Computed values

Q: What does r²SCAN+U shifted to the HSE06 gap give for V₂CeRb₃O₈ (P3̄m1)?
A: The refractive index for 589 nm light polarised normal to the c axis is 1.80 and the index of refraction along c at a wavelength of 589 nm is 1.86.

Task: estimate the r2SCAN meta-GGA result for Ga₃Mn₂Cr₄N₃ (C2/c).
Answer: V_zz at the Mn nucleus -1.03 ×10²¹ V/m², manganese electric field gradient (EFG) asymmetry parameter 0.44, magnitude of C_Q(Mn) 8.20 MHz and maximum manganese nuclear quadrupole resonance (NQR) frequency 2.38 MHz